Relaxed structures from a DFT study of one Ar atom in amorphous GeSe

They can include metastable forms, forms that only their symmetry keeps from distorting, and reference structures, such as a clean host or a free molecule. Many lattices were held, and may come from another functional. Learned potentials proposed many of the starting structures, and made any amorphous part.

A cell of the film with one added Ar (1 Ar, 52 Ge and 52 Se atoms), relaxed in r2SCAN+rVV10:
105
Lattice="14.0335 0.3894 -0.0384 0.3853 14.0946 -0.0545 -0.0326 -0.0548 14.224" pbc="T T T"
Ge 6.059 0.757 0.009
Ge 6.906 4.491 0.01
Ge 8.616 1.064 0.127
Se 12.098 5.086 0.125
Se 0.312 7.625 0.069
Ge 0.329 5.3 0.364
Ge 4.199 8.004 0.95
Se 8.361 11.963 1.129
Ge 4.296 11.887 1.178
Ge 2.981 2.209 1.288
Se 8.653 5.775 1.349
Se 6.631 8.337 1.355
Ge 10.493 11.135 1.875
Ge 6.454 10.709 2.016
Se 4.868 0.768 2.212
Se 12.988 1.738 2.225
Se 0.326 10.436 2.282
Ge 0.586 8.104 2.437
Se 8.195 1.909 2.521
Se 4.875 4.564 2.457
Se 1.22 4.656 2.464
Ge 9.347 3.989 2.675
Se 10.491 8.973 2.902
Ge 2.958 7.78 3.019
Ge 1.304 1.327 3.12
Ge 11.733 3.478 3.28
Se 11.361 12.807 3.29
Se 2.075 13.108 3.408
Ge 7.772 7.875 3.65
Ge 5.894 2.626 3.706
Se 3.582 9.96 3.74
Ge 13.331 5.295 3.878
Ge 13.025 11.298 4.214
Ge 3.869 5.857 4.269
Se 7.239 10.43 4.332
Ge 13.37 7.723 4.425
Se 8.419 4.795 4.725
Ge 11.57 9.379 5.135
Se 11.323 2.206 5.237
Se 5.736 7.088 5.302
Ge 0.775 12.403 5.309
Ge 1.224 1.752 5.541
Ge 5.17 9.507 5.476
Se 7.131 14.187 5.502
Se 0.246 4.011 5.969
Se 1.142 7.512 6.051
Ge 9.427 3.237 6.182
Se 3.39 1.721 6.443
Ge 2.36 5.406 6.385
Se 2.276 11.077 6.589
Ge 9.68 11.391 6.553
Se 13.913 0.569 6.756
Ge 8.102 1.299 7.025
Ge 5.805 12.691 6.993
Se 10.442 13.909 7.009
Se 8.829 7.981 7.07
Se 6.486 4.868 7.864
Se 10.363 4.496 7.994
Ge 4.486 8.996 7.965
Se 13.298 10.749 8.235
Se 7.757 11.542 8.219
Ge 8.537 5.955 8.294
Ge 7.06 9.194 8.304
Ge 2.575 12.365 8.596
Ge 11.022 11.122 8.721
Ge 2.862 0.914 8.788
Ge 3.624 5.96 8.853
Se 5.625 14.074 9.145
Ge 7.117 1.514 9.319
Se 0.481 3.388 9.264
Ge 10.781 13.508 9.368
Se 4.216 10.8 9.581
Se 3.842 3.678 9.878
Ge 0.468 11.77 9.868
Ge 6.212 3.779 10.048
Se 1.53 6.823 10.166
Ge 13.018 14.074 10.173
Ge 8.226 8.92 10.49
Se 5.353 7.256 10.569
Se 10.534 9.714 10.626
Ge 13.598 2.163 10.66
Se 8.789 6.448 10.671
Se 8.671 0.417 10.766
Ge 0.288 4.995 11.041
Se 11.465 3.197 11.298
Ge 6.67 5.595 11.802
Ge 11.876 5.615 11.83
Ge 3.29 7.997 11.88
Se 0.692 10.737 11.993
Ge 3.432 0.156 12.1
Se 12.151 13.955 12.416
Se 7.518 9.821 12.49
Ge 9.472 11.44 12.471
Se 4.8 2.166 12.783
Se 1.63 3.97 12.961
Ge 0.236 1.889 13.088
Se 8.563 3.082 13.078
Se 5.514 12.732 13.241
Se 3.907 6.236 13.591
Ar 10.103 7.787 13.598
Ge 11.833 2.407 13.809
Ge 13.559 12.378 13.771
Se 1.738 0.241 14.049
Se 3.54 9.912 14.027
Se 11.523 10.69 13.996

A cell of the film with one added Ar (1 Ar, 52 Ge and 52 Se atoms), relaxed in r2SCAN+rVV10:
105
Lattice="14.0335 0.3894 -0.0384 0.3853 14.0946 -0.0545 -0.0326 -0.0548 14.224" pbc="T T T"
Ge 6.903 4.49 0.04
Ge 6.062 0.748 0.054
Se 0.309 7.599 0.108
Ge 8.618 1.06 0.171
Se 12.102 5.057 0.172
Ge 0.334 5.274 0.408
Ge 4.214 7.992 0.975
Ge 4.306 11.867 1.224
Se 8.374 11.962 1.159
Ge 2.989 2.193 1.331
Se 8.657 5.763 1.388
Se 6.648 8.334 1.363
Ge 10.503 11.126 1.899
Ge 6.474 10.704 2.044
Se 4.874 0.754 2.258
Se 12.992 1.724 2.274
Se 0.34 10.42 2.316
Se 4.879 4.548 2.485
Se 1.227 4.638 2.508
Ge 0.602 8.087 2.472
Se 8.199 1.899 2.565
Ge 9.351 3.978 2.717
Se 10.502 8.961 2.924
Ge 2.976 7.767 3.045
Ge 1.311 1.313 3.163
Ge 11.738 3.472 3.319
Se 11.378 12.794 3.314
Se 2.083 13.094 3.448
Ge 5.896 2.615 3.745
Ge 7.792 7.853 3.651
Se 3.591 9.947 3.773
Ge 13.338 5.286 3.922
Ge 13.036 11.282 4.244
Ge 3.878 5.843 4.298
Se 7.255 10.414 4.356
Ge 13.381 7.716 4.459
Se 8.435 4.797 4.766
Ge 11.573 9.367 5.161
Se 11.329 2.202 5.279
Se 5.753 7.071 5.317
Ge 0.782 12.388 5.346
Ge 5.191 9.489 5.497
Se 7.134 14.19 5.545
Ge 1.229 1.735 5.583
Se 0.255 4 6.01
Se 1.152 7.502 6.087
Ge 9.436 3.238 6.225
Ge 2.37 5.396 6.419
Se 3.394 1.706 6.486
Se 2.291 11.066 6.62
Ge 9.681 11.409 6.569
Se 13.915 0.551 6.795
Ge 5.805 12.696 7.038
Se 10.445 13.92 7.048
Ge 8.102 1.307 7.067
Se 8.841 7.975 7.096
Se 6.489 4.867 7.901
Se 10.364 4.489 8.045
Ge 4.499 8.986 7.986
Se 13.302 10.751 8.231
Se 7.766 11.54 8.243
Ge 8.54 5.956 8.329
Ge 7.072 9.192 8.322
Ge 2.586 12.352 8.629
Ge 11.028 11.12 8.732
Ge 2.865 0.9 8.83
Ge 3.62 5.948 8.898
Se 5.635 14.074 9.192
Se 0.48 3.359 9.31
Ge 7.127 1.518 9.365
Ge 10.787 13.501 9.402
Se 4.234 10.792 9.604
Se 3.848 3.67 9.921
Ge 0.473 11.744 9.885
Ge 6.219 3.785 10.089
Se 1.521 6.796 10.209
Ge 13.026 14.048 10.212
Ge 8.234 8.927 10.511
Se 5.351 7.269 10.609
Se 10.553 9.7 10.634
Ge 13.604 2.134 10.708
Se 8.79 6.455 10.703
Se 8.677 0.405 10.805
Ge 0.284 4.964 11.086
Se 11.468 3.162 11.347
Ge 6.67 5.611 11.839
Ge 11.871 5.58 11.878
Ge 3.277 7.986 11.919
Se 0.669 10.674 11.994
Ge 3.436 0.136 12.149
Se 7.539 9.848 12.505
Ge 9.522 11.434 12.469
Se 12.168 13.923 12.458
Se 4.798 2.152 12.83
Se 1.631 3.942 13.005
Ge 0.241 1.856 13.137
Se 8.555 3.074 13.114
Se 5.524 12.721 13.287
Se 3.902 6.22 13.622
Ar 10.095 7.77 13.621
Ge 13.58 12.331 13.789
Ge 11.84 2.375 13.859
Se 11.537 10.659 14.024
Se 1.745 0.213 14.098
Se 3.542 9.902 14.062

A cell of the film with one added Ar (1 Ar, 52 Ge and 52 Se atoms), relaxed in r2SCAN+rVV10:
105
Lattice="14.0335 0.3894 -0.0384 0.3853 14.0946 -0.0545 -0.0326 -0.0548 14.224" pbc="T T T"
Ge 8.609 1.057 0.048
Se 0.385 7.618 0.044
Se 12.128 5.146 0.165
Ge 0.38 5.297 0.364
Ge 4.15 7.998 0.929
Se 8.812 5.85 1.069
Ge 4.285 11.888 1.149
Se 8.337 11.889 1.061
Ge 2.981 2.197 1.21
Se 6.568 8.295 1.379
Ge 10.46 11.041 1.808
Ge 6.417 10.672 1.982
Se 4.874 0.786 2.154
Se 12.997 1.746 2.152
Se 0.316 10.433 2.233
Se 8.198 2.009 2.399
Se 4.932 4.625 2.392
Ge 0.58 8.106 2.421
Ge 9.384 4.086 2.501
Se 1.249 4.655 2.475
Se 10.466 8.921 2.904
Ge 2.94 7.776 3.016
Ge 1.309 1.337 3.063
Se 11.335 12.775 3.146
Ge 11.733 3.491 3.191
Se 2.068 13.117 3.368
Ge 5.915 2.669 3.613
Ge 7.724 7.897 3.689
Se 3.576 9.964 3.71
Ge 13.326 5.296 3.854
Ge 12.997 11.31 4.144
Ge 3.878 5.846 4.233
Se 7.231 10.42 4.304
Ge 13.359 7.727 4.403
Se 8.469 4.883 4.573
Se 11.261 2.169 5.098
Ge 11.562 9.396 5.111
Se 5.7 7.11 5.315
Ge 0.74 12.422 5.25
Se 7.059 14.116 5.41
Ge 1.198 1.764 5.487
Ge 5.144 9.534 5.469
Se 0.215 4.01 5.949
Ge 9.345 3.203 6.001
Se 1.169 7.515 5.993
Se 3.36 1.712 6.397
Ge 2.354 5.395 6.355
Se 2.231 11.088 6.54
Ge 9.649 11.376 6.511
Se 13.871 0.59 6.694
Ge 8.032 1.271 6.886
Se 10.399 13.91 6.926
Se 8.794 7.959 7.014
Ge 5.767 12.639 6.952
Se 6.413 4.849 7.766
Se 10.249 4.349 7.892
Ge 4.458 9.01 7.958
Se 13.272 10.849 8.137
Ge 8.492 5.893 8.177
Se 7.732 11.522 8.191
Ge 7.049 9.167 8.312
Ar 12.328 7.191 8.39
Ge 2.538 12.386 8.539
Ge 2.818 0.914 8.733
Ge 10.995 11.135 8.668
Ge 3.617 5.961 8.822
Se 5.587 14.071 9.073
Ge 7.083 1.506 9.201
Se 0.442 3.46 9.264
Ge 10.739 13.524 9.295
Se 4.176 10.827 9.548
Se 3.815 3.678 9.839
Ge 0.425 11.828 9.811
Ge 6.189 3.755 9.952
Ge 12.956 14.119 10.144
Se 1.564 6.854 10.186
Se 8.832 6.366 10.548
Se 5.382 7.227 10.502
Ge 8.3 8.826 10.464
Ge 13.529 2.225 10.631
Se 10.579 9.684 10.553
Se 8.641 0.456 10.673
Ge 0.273 5.052 11.06
Se 11.431 3.316 11.297
Ge 6.707 5.55 11.699
Ge 3.345 8.013 11.838
Ge 11.867 5.735 11.907
Se 0.643 10.736 11.906
Ge 3.418 0.114 12.058
Se 12.085 13.964 12.388
Ge 9.453 11.296 12.492
Se 7.75 9.44 12.627
Se 4.782 2.129 12.723
Se 8.491 3.032 12.941
Se 1.629 3.965 12.931
Ge 0.205 1.901 13.051
Se 5.505 12.689 13.199
Se 3.933 6.25 13.536
Ge 13.441 12.282 13.687
Ge 11.807 2.467 13.791
Se 11.449 10.456 13.926
Se 1.705 0.238 14.007
Se 3.504 9.92 14.015
Ge 6.918 4.483 14.146
Ge 6.023 0.673 14.168

A cell of the film (52 Ge and 52 Se atoms), relaxed in r2SCAN+rVV10:
104
Lattice="14.0335 0.3894 -0.0384 0.3853 14.0946 -0.0545 -0.0326 -0.0548 14.224" pbc="T T T"
Ge 6.056 0.733 -0.011
Ge 6.956 4.544 -0.021
Ge 8.608 1.063 0.095
Se 0.403 7.623 0.095
Se 12.14 5.156 0.211
Ge 0.394 5.302 0.407
Ge 4.163 7.99 0.976
Se 8.815 5.849 1.133
Se 8.361 11.888 1.105
Ge 4.303 11.889 1.183
Ge 2.976 2.19 1.257
Se 6.579 8.291 1.437
Ge 10.481 11.037 1.861
Ge 6.434 10.672 2.028
Se 4.875 0.783 2.199
Se 12.996 1.733 2.208
Se 0.333 10.425 2.284
Se 8.202 2.006 2.448
Se 4.944 4.632 2.446
Se 1.26 4.653 2.516
Ge 0.594 8.099 2.475
Ge 9.391 4.081 2.558
Se 10.482 8.917 2.954
Ge 1.309 1.324 3.106
Ge 2.955 7.773 3.065
Ge 11.745 3.493 3.239
Se 11.354 12.77 3.202
Se 2.078 13.106 3.41
Ge 5.918 2.666 3.66
Ge 7.739 7.902 3.748
Se 3.592 9.96 3.759
Ge 13.338 5.294 3.894
Ge 13.015 11.301 4.193
Ge 3.894 5.849 4.289
Se 7.245 10.431 4.352
Ge 13.368 7.721 4.456
Se 8.466 4.874 4.626
Se 11.274 2.177 5.15
Ge 11.577 9.391 5.164
Ge 0.757 12.412 5.3
Se 5.713 7.113 5.378
Ge 1.21 1.755 5.527
Ge 5.16 9.539 5.522
Se 7.109 14.172 5.485
Se 0.229 3.999 5.986
Ge 9.393 3.245 6.082
Se 1.153 7.497 6.071
Se 3.375 1.711 6.431
Ge 2.361 5.384 6.399
Se 2.251 11.088 6.596
Ge 9.664 11.403 6.564
Se 13.885 0.584 6.738
Ge 8.08 1.312 6.983
Ge 5.8 12.68 6.996
Se 10.429 13.928 7.006
Se 8.807 7.994 7.077
Se 6.473 4.845 7.824
Se 10.357 4.475 7.899
Ge 4.474 9.033 8.019
Ge 8.531 5.926 8.237
Se 13.287 10.831 8.205
Se 7.751 11.549 8.248
Ge 7.06 9.198 8.372
Ge 2.548 12.402 8.588
Ge 11.009 11.136 8.722
Ge 2.836 0.936 8.773
Ge 3.61 5.966 8.861
Se 5.602 14.088 9.127
Ge 7.102 1.518 9.286
Se 0.441 3.458 9.305
Ge 10.748 13.52 9.371
Se 4.191 10.853 9.606
Se 3.831 3.688 9.88
Ge 0.437 11.837 9.861
Ge 6.204 3.772 10.016
Se 1.545 6.853 10.202
Ge 12.964 14.121 10.208
Se 5.377 7.244 10.547
Ge 8.309 8.841 10.523
Se 8.832 6.382 10.614
Se 10.599 9.665 10.591
Ge 13.532 2.229 10.681
Se 8.65 0.449 10.755
Ge 0.271 5.052 11.097
Se 11.434 3.316 11.35
Ge 6.7 5.577 11.761
Ge 3.338 8.013 11.884
Ge 11.871 5.735 11.952
Se 0.674 10.756 11.961
Ge 3.427 0.107 12.098
Se 12.105 13.97 12.457
Ge 9.484 11.288 12.551
Se 7.776 9.438 12.695
Se 4.782 2.128 12.763
Se 8.497 3.043 12.995
Se 1.64 3.971 12.971
Ge 0.216 1.91 13.097
Se 5.521 12.688 13.24
Se 3.942 6.246 13.579
Ge 13.465 12.288 13.745
Ge 11.821 2.473 13.846
Se 1.711 0.238 14.045
Se 11.479 10.453 13.983
Se 3.529 9.911 14.055

A cell of the film with one added Ar (1 Ar, 52 Ge and 52 Se atoms), relaxed in r2SCAN+rVV10:
105
Lattice="14.1155 0.3093 -0.1191 0.3107 13.9028 0.3472 -0.1155 0.3459 13.9422" pbc="T T T"
Se 10.869 13.672 0.385
Ge 12.898 8.26 0.496
Ge 10.999 2.031 0.716
Ge 9.529 7.154 0.694
Se 4.175 5.081 0.91
Se 0.462 10.842 0.919
Se 11.662 6.186 0.953
Se 6.782 0.704 1.064
Ge 5.461 11.486 1.448
Ge 13.31 1.996 1.54
Se 0.857 7.158 1.505
Se 0.246 3.767 1.808
Ge 7.322 3.62 1.876
Se 7.629 6.128 1.903
Se 9.417 9.208 1.928
Ge 3.892 9.634 2.115
Ge 11.715 9.491 2.346
Ge 1.941 13.271 2.257
Se 2.93 1.549 2.398
Ge 1.465 9.28 2.448
Ge 9.725 12.646 2.427
Ge 9.544 2.674 2.545
Ge 6.881 12.805 3.138
Se 4.79 7.739 3.28
Se 11.841 11.666 3.267
Se 13.59 0.622 3.494
Ge 5.561 3.054 3.576
Ge 4.792 0.598 3.727
Se 9.699 0.649 3.767
Se 10.687 4.31 3.82
Se 3.376 11.834 3.984
Se 3.835 4.523 4.378
Se 12.463 8.231 4.37
Ge 2.368 2.599 4.588
Ar 0.348 5.343 4.681
Se 7.404 10.041 4.661
Ge 0.51 9.146 4.773
Ge 13.93 2.503 5.075
Se 7.27 3.585 5.168
Ge 5.534 8.658 5.339
Ge 11.353 2.898 5.711
Se 9.085 7.107 5.796
Se 14.161 11.462 5.801
Ge 7.7 1.049 5.933
Ge 10.705 9.395 5.903
Se 3.861 1.197 6.032
Se 2.064 7.856 6.022
Ge 2.348 11.767 6.111
Ge 6.71 6.887 6.673
Ge 3.936 10 6.799
Ge 7.615 10.853 6.876
Ge 5.92 4.488 7.034
Se 0.092 0.502 7.064
Se 12.095 4.965 7.072
Se 9.374 12.494 7.127
Se 9.514 2.224 7.371
Se 5.534 11.811 7.399
Se 2.377 4.932 7.726
Ge 9.976 5.983 7.741
Ge 2.777 13.589 7.821
Se 12.051 9.043 7.956
Ge 8.29 4.201 8.052
Ge 0.787 6.848 8.082
Se 6.422 0.713 8.258
Ge 8.259 9.327 8.733
Se 6.42 7.786 8.922
Ge 13.793 1.916 9.137
Ge 10.315 7.963 9.191
Ge 3.184 9.742 9.211
Ge 8.403 13.049 9.288
Ge 12.209 3.954 9.478
Se 1.043 10.976 9.571
Ge 5.482 2.729 9.771
Ge 1.945 4.205 9.903
Ge 11.87 12.42 9.962
Se 1.894 1.881 10.181
Se 2.289 7.729 10.25
Se 7.673 4.089 10.403
Se 13.934 5.48 10.42
Se 8.171 10.976 10.483
Se 10.026 14.154 10.612
Se 4.481 11.121 10.724
Se 13.52 14.03 10.949
Se 3.903 4.682 11.26
Ge 0.626 9.233 11.338
Ge 2.376 12.505 11.315
Se 5.526 0.832 11.371
Ge 10.923 7.001 11.43
Ge 12.383 9.055 11.931
Ge 8.613 2.712 12.198
Se 11.874 11.356 12.219
Ge 5.533 9.375 12.288
Se 8.806 7.847 12.381
Se 10.735 3.709 12.693
Ge 8.544 14.049 12.859
Ge 1.816 10.655 12.99
Ge 0.636 3.547 13.351
Ge 3.224 3.686 13.433
Se 6.772 3.902 13.449
Ge 4.692 1.481 13.534
Se 0.251 1.093 13.745
Ge 6.024 6.389 13.655
Se 3.474 9.004 13.721
Se 6.803 10.857 13.825
Se 3.725 13.234 14.193

A cell of the film with one added Ar (1 Ar, 52 Ge and 52 Se atoms), relaxed in r2SCAN+rVV10:
105
Lattice="14.1155 0.3093 -0.1191 0.3107 13.9028 0.3472 -0.1155 0.3459 13.9422" pbc="T T T"
Se 3.982 12.845 0.349
Se 11.252 13.689 0.418
Ge 12.929 8.287 0.478
Ge 11.014 2.108 0.574
Ge 9.52 7.227 0.587
Se 11.638 6.224 0.839
Se 6.938 0.662 0.995
Se 4.302 5.456 0.968
Se 0.328 10.9 0.969
Ge 13.265 2.304 1.524
Ge 5.571 11.335 1.501
Ge 7.223 3.698 1.737
Se 0.812 7.24 1.693
Se 7.682 6.218 1.842
Se 9.388 9.277 1.828
Se 0.214 4.06 2.049
Ge 3.868 9.576 2.157
Ge 9.489 2.783 2.334
Ge 11.677 9.489 2.266
Ge 9.829 12.761 2.303
Ge 1.75 13.479 2.27
Se 3.035 1.526 2.351
Ge 1.407 9.411 2.539
Ge 7.035 12.802 3.064
Se 13.619 0.857 3.432
Se 4.444 7.605 3.442
Se 11.748 11.577 3.391
Ge 5.594 2.843 3.51
Se 9.868 0.782 3.602
Se 10.723 4.376 3.605
Se 3.212 12.03 4.076
Ge 4.886 14.011 4.108
Se 12.389 8.151 4.231
Se 3.919 4.41 4.404
Ge 2.467 2.531 4.554
Se 7.14 9.896 4.63
Ge 0.307 9.219 4.815
Se 7.424 3.611 4.948
Ge 14.084 2.735 5.077
Ge 11.43 2.939 5.453
Ge 5.363 8.47 5.459
Ge 10.488 9.353 5.501
Ge 7.898 1.093 5.557
Se 8.956 7.02 5.725
Se 14.061 11.618 5.76
Se 3.875 1.046 6.01
Se 1.363 7.733 6.313
Ge 2.285 11.73 6.268
Se 12.057 5.059 6.74
Ge 6.684 6.721 6.725
Ge 7.531 10.729 6.814
Ge 6.11 4.215 6.932
Se 9.316 12.343 6.935
Ge 3.875 9.915 6.961
Se 0.132 0.686 7.054
Se 9.696 2.121 7.142
Se 5.459 11.693 7.455
Ge 10 5.949 7.635
Se 11.843 9.304 7.677
Se 6.55 0.633 7.937
Ge 8.443 4.031 7.948
Ar 3.722 6.146 7.935
Ge 2.713 13.639 7.918
Ge 14.163 8.202 8.344
Se 0.819 4.857 8.454
Ge 8.285 9.25 8.665
Se 6.559 7.634 8.987
Ge 10.377 7.954 9.072
Ge 13.784 1.968 9.247
Ge 12.738 4.418 9.217
Ge 8.452 12.971 9.152
Se 0.735 10.485 9.267
Ge 3.059 9.667 9.363
Ge 5.585 2.142 9.688
Ge 11.985 12.409 9.94
Se 7.669 3.695 10.212
Se 1.872 1.924 10.39
Se 8.101 10.933 10.378
Ge 1.775 4.274 10.547
Se 10.077 14.123 10.453
Se 2.401 7.768 10.687
Se 4.378 11.175 10.768
Se 13.618 13.969 10.965
Se 3.972 4.77 11.226
Ge 10.987 6.998 11.366
Ge 0.647 9.308 11.434
Se 6.369 14.088 11.54
Ge 12.439 9.051 11.938
Ge 2.784 12.766 11.973
Ge 8.681 2.56 12.123
Se 0.068 5.061 12.054
Se 11.799 11.328 12.185
Se 8.838 7.897 12.267
Ge 5.316 9.266 12.278
Se 10.798 3.611 12.434
Ge 8.738 13.858 12.734
Ge 1.746 10.777 13.079
Ge 5.015 1.307 13.225
Se 6.896 3.993 13.283
Ge 3.732 3.831 13.551
Ge 6.1 6.558 13.625
Se 0.341 1.542 13.725
Se 3.309 9.004 13.823
Se 6.756 10.596 13.809
Ge 1.205 3.87 13.867

A cell of the film with one added Ar (1 Ar, 52 Ge and 52 Se atoms), relaxed in r2SCAN+rVV10:
105
Lattice="14.1155 0.3093 -0.1191 0.3107 13.9028 0.3472 -0.1155 0.3459 13.9422" pbc="T T T"
Se 10.97 13.761 0.41
Ge 12.915 8.25 0.467
Ge 9.557 7.17 0.665
Ge 11.013 2.13 0.767
Se 4.256 5.168 0.915
Se 0.471 10.829 0.884
Se 11.674 6.192 0.966
Se 6.768 0.723 1.07
Se 0.902 7.138 1.384
Ge 5.431 11.514 1.429
Ge 13.31 2.203 1.651
Ge 7.327 3.678 1.874
Se 7.653 6.175 1.887
Se 9.447 9.238 1.873
Ge 3.897 9.622 2.065
Se 0.203 3.947 2.293
Ge 11.747 9.471 2.328
Ge 1.861 13.337 2.261
Se 2.939 1.568 2.39
Ge 1.48 9.244 2.389
Ge 9.785 12.659 2.389
Ge 9.52 2.712 2.574
Ge 6.873 12.806 3.116
Se 4.756 7.714 3.257
Se 11.888 11.641 3.266
Se 13.633 0.772 3.558
Ge 5.573 3.087 3.557
Ge 4.834 0.636 3.675
Se 9.66 0.664 3.753
Se 10.647 4.353 3.856
Se 3.253 11.867 3.892
Se 12.472 8.078 4.284
Se 3.832 4.543 4.364
Ge 2.421 2.613 4.576
Ge 0.519 8.943 4.694
Se 7.352 9.979 4.663
Ge 14.05 2.76 5.036
Se 7.265 3.568 5.177
Ge 5.503 8.577 5.337
Ge 11.402 2.936 5.71
Se 9.061 7.063 5.809
Se 1.96 7.46 5.835
Ge 10.705 9.316 5.812
Se 14.193 11.203 5.818
Ge 7.693 1.04 5.938
Se 3.915 1.179 5.978
Ge 2.311 11.703 6.057
Ge 6.688 6.828 6.698
Ar 12.016 13.44 6.675
Ge 3.924 9.958 6.775
Ge 7.513 10.751 6.891
Se 0.325 0.735 7.053
Ge 5.931 4.433 7.068
Se 12.131 4.981 7.119
Se 9.213 12.393 7.134
Se 9.527 2.2 7.362
Se 5.447 11.763 7.363
Se 2.299 4.781 7.74
Ge 9.983 5.963 7.758
Ge 2.85 13.552 7.776
Ge 0.728 6.713 7.946
Se 11.997 9.055 7.908
Ge 8.311 4.167 8.057
Se 6.383 0.673 8.264
Ge 8.189 9.265 8.758
Se 6.365 7.709 8.95
Ge 13.908 1.888 9.191
Ge 10.293 7.963 9.174
Ge 3.144 9.695 9.179
Ge 8.342 12.992 9.312
Ge 12.255 3.87 9.518
Se 1.023 10.963 9.534
Ge 5.485 2.683 9.793
Ge 1.966 4.135 9.97
Ge 11.844 12.376 10.044
Se 2.227 7.7 10.2
Se 2.007 1.813 10.264
Se 7.681 4.054 10.402
Se 8.126 10.923 10.507
Se 13.962 5.324 10.582
Se 9.996 14.127 10.589
Se 4.451 11.093 10.67
Se 13.553 13.995 10.976
Se 3.931 4.726 11.256
Ge 0.619 9.225 11.31
Ge 2.339 12.494 11.264
Se 5.572 0.815 11.42
Ge 10.956 7.011 11.394
Ge 12.376 9.071 11.929
Ge 8.632 2.727 12.225
Ge 5.561 9.407 12.252
Se 11.782 11.341 12.295
Se 8.83 7.83 12.352
Se 10.714 3.782 12.727
Ge 8.599 14.068 12.897
Ge 1.824 10.648 12.955
Ge 4.661 1.498 13.549
Ge 3.244 3.799 13.452
Se 6.776 3.918 13.452
Ge 6.089 6.427 13.619
Se 0.236 1.598 13.729
Ge 0.677 4.071 13.744
Se 3.497 9.006 13.67
Se 6.791 10.913 13.802
Se 3.68 13.262 14.195

A cell of the film with one added Ar (1 Ar, 52 Ge and 52 Se atoms), relaxed in r2SCAN+rVV10:
105
Lattice="14.1155 0.3093 -0.1191 0.3107 13.9028 0.3472 -0.1155 0.3459 13.9422" pbc="T T T"
Se 10.895 13.677 0.394
Ge 12.963 8.27 0.606
Ge 10.989 2.054 0.702
Ge 9.536 7.169 0.703
Se 4.204 5.025 0.865
Se 0.435 10.8 0.911
Se 6.777 0.705 1.047
Se 11.669 6.192 0.961
Ge 13.291 2.049 1.543
Ge 5.447 11.508 1.473
Se 0.264 3.808 1.769
Ge 7.303 3.623 1.856
Se 7.615 6.128 1.871
Se 9.397 9.213 1.947
Se 0.766 7.178 1.968
Ge 3.878 9.683 2.184
Ge 1.881 13.3 2.3
Se 2.894 1.569 2.378
Ge 11.689 9.47 2.405
Ge 9.735 12.644 2.429
Ge 9.52 2.687 2.521
Ge 1.451 9.379 2.563
Ge 6.869 12.838 3.144
Se 4.812 7.773 3.292
Se 11.838 11.653 3.309
Se 13.585 0.745 3.534
Ge 5.536 3.065 3.552
Ge 4.751 0.601 3.701
Se 9.706 0.666 3.746
Se 10.639 4.338 3.793
Se 3.389 11.899 4.023
Se 3.812 4.566 4.333
Se 12.46 8.191 4.424
Ge 2.374 2.651 4.566
Se 7.411 10.053 4.682
Ge 0.46 9.171 4.832
Ge 13.965 2.69 5.045
Se 7.24 3.58 5.159
Ge 5.556 8.655 5.36
Ge 11.344 2.911 5.649
Se 9.096 7.121 5.819
Ge 7.711 1.045 5.915
Se 1.976 7.676 5.855
Ge 10.732 9.393 5.937
Se 14.155 11.456 5.925
Se 3.857 1.221 6.004
Ge 2.353 11.763 6.138
Ge 6.731 6.89 6.699
Ge 3.999 10.043 6.818
Ge 7.643 10.843 6.899
Se 0.119 0.601 6.986
Ge 5.941 4.493 7.049
Se 12.107 4.972 6.993
Se 9.395 12.489 7.133
Se 9.532 2.223 7.337
Se 5.552 11.831 7.414
Se 2.345 4.849 7.648
Ge 10.012 5.984 7.747
Ge 2.768 13.635 7.808
Ge 0.754 6.778 7.907
Ge 8.319 4.201 8.039
Se 12.079 9.05 8
Se 6.448 0.704 8.245
Ge 8.29 9.317 8.76
Se 6.436 7.789 8.943
Ge 13.788 1.882 9.101
Ge 10.358 7.95 9.229
Ge 3.206 9.763 9.194
Ge 8.43 13.048 9.292
Ge 12.17 3.882 9.363
Se 1.101 11.036 9.577
Ge 5.468 2.703 9.752
Ge 1.901 4.175 9.843
Ge 11.875 12.371 9.982
Se 2.27 7.742 10.103
Se 1.876 1.857 10.168
Se 13.847 5.389 10.315
Se 7.67 4.055 10.377
Se 8.188 10.981 10.497
Se 10.065 14.147 10.605
Se 4.498 11.093 10.765
Se 13.535 13.999 10.921
Se 3.875 4.654 11.205
Ge 0.658 9.241 11.276
Se 5.532 0.8 11.351
Ge 2.427 12.507 11.384
Ge 10.967 6.987 11.484
Ge 12.447 9.043 11.986
Ge 8.629 2.7 12.179
Se 11.886 11.332 12.259
Se 8.834 7.856 12.384
Ge 5.509 9.347 12.353
Se 10.754 3.7 12.657
Ar 1.242 6.498 12.928
Ge 8.592 14.039 12.851
Ge 1.821 10.621 13.001
Ge 0.621 3.444 13.297
Ge 3.232 3.63 13.384
Se 6.788 3.88 13.422
Ge 4.699 1.456 13.503
Ge 6.034 6.361 13.607
Se 0.188 1.025 13.779
Se 3.454 9.002 13.813
Se 6.78 10.867 13.849
Se 3.694 13.25 14.223
